First-principles data

Within HSE06@PBE, Cd2SnGeO6 (space group No. 146) is found to have a theoretical lowest direct bandgap of 2.499 eV.